Computed values

crystal; symmetry; functional; result
CsK3Zn2Sn2; Pm; r²SCAN + SOC; E_g (r2SCAN+SOC) 0.52 eV
Co3IrNb2; P6_3/mmc; r²SCAN; V/N 13.6 Å^3/atom
CaF14H2Sb2; P2_1/c; r²SCAN shifted to the HSE06 gap; "static refractive index n(0) 1.39; electronic contribution to the dielectric constant 1.94; refractive index at a wavelength of 589 nm 1.40; Δn(λ → ∞) 0.013; birefringence at a wavelength of 589 nm 0.014; Abbe value 90"
Cr2Ni5Rh5; C2/m; r²SCAN; "μ_0M 0.004 T; spin polarisation at the Fermi level -43 %"
Cr2GaMnTe6; R3; r²SCAN+rVV10; "μ_0M 0.45 T; spin polarisation at the Fermi level 99 %"
Fe2TaV; P4/mmm; r²SCAN; "unscreened Drude plasma energy 4.84 eV; smallest principal Drude plasma energy ħω_p 4.29 eV; lowest plasmon energy 20.23 eV; solar absorptance α_s (opaque) 39 %; VLT (10 nm film) 23 %; width of the energy range where the principal components of Re ε differ in sign 0.00 eV"
Ca2TaNbN4; P2/m; r²SCAN; "real part of the dielectric constant at a wavelength of 633 nm 4.1; imaginary relative permittivity (2nk) at 633 nm 1.7"
CdGa2Se2Te2; C2; HSE06; computed energy band gap 1.96 eV
antifluorite Ca2Ge; -; r²SCAN; "∂E_g/∂p -25.5 meV/GPa; computed derivative of the band gap with respect to ln V 0.97 eV; computed derivative of the smallest direct gap with respect to ln V 1.21 eV; inverse volume compressibility 38.2 GPa"
Tl3NpSb2Te6; C2/m; r²SCAN+rVV10; computed energy band gap 0.66 eV
Bi2Pd2Sr; P4/nmm; r²SCAN+rVV10; g(E_F) 0.45 per eV per atom
IrLu3O7; P2_1/m; r²SCAN; absolute value of the spin moment μ_S at the Ir site (SOC included) 0.72 μ_B
As3BiCu4Sr2; P-4m2; r²SCAN; computed energy band gap 0.00 eV
Ni3Sb2Se2; C2/m; r²SCAN; V/N 17.9 Å^3/atom
Au2Fr2Na; C2/c; r²SCAN; density of states at the Fermi energy including spin-orbit interaction 0.40 per eV per atom
BaCa2LaRu; P4/mmm; r²SCAN; "average Bader charge of Ba 0.58 e; average Bader charge of Ca 1.00 e; average Bader charge of La 0.59 e; average Bader charge of Ru -3.05 e"